Computed values

When FrK2Cu3As2 [R-3m] is calculated with r2SCAN+rVV10, the magnitude of the As quadrupole coupling constant is 7.46 MHz and the highest pure quadrupole resonance frequency of arsenic is 3.73 MHz. When Na5CoO2Te [No. 123] is calculated with r²SCAN, the magnitude of the O quadrupole coupling constant is 0.092 MHz, the highest pure quadrupole resonance frequency of oxygen is 0.028 MHz, the main component V_zz of the EFG tensor at Te is 5.79 ×10²¹ V/m² and the EFG asymmetry parameter η at the Te site is 0.00. When BaPdSn [P21/c] is calculated with r²SCAN, the magnitude of the Pd quadrupole coupling constant is 213 MHz, the highest pure quadrupole resonance frequency of palladium is 62.7 MHz, the main component V_zz of the EFG tensor at Sn is 15.0 ×10²¹ V/m² and the EFG asymmetry parameter η at the Sn site is 0.79. When Pd2PtGa [P4/mbm] is calculated with r²SCAN, the magnitude of the Ga quadrupole coupling constant is 24.7 MHz and the highest pure quadrupole resonance frequency of gallium is 12.4 MHz. When C2H7N4SBr [No. 2] is calculated with r2SCAN+rVV10, the magnitude of the Br quadrupole coupling constant is 44.2 MHz and the highest pure quadrupole resonance frequency of bromine is 22.3 MHz. When Ti9ZnBi2 [No. 123] is calculated with r²SCAN, the magnitude of the Bi quadrupole coupling constant is 112 MHz and the highest pure quadrupole resonance frequency of bismuth is 18.6 MHz. We ran r2SCAN+rVV10 on KCuBr2 [No. 63] and found that its magnitude of the Cu quadrupole coupling constant is 8.80 MHz and its highest pure quadrupole resonance frequency of copper is 4.75 MHz. We ran r2SCAN+rVV10 on C6H8KN5O2 [No. 15] and found that its magnitude of the O quadrupole coupling constant is 7.82 MHz and its highest pure quadrupole resonance frequency of oxygen is 2.12 MHz.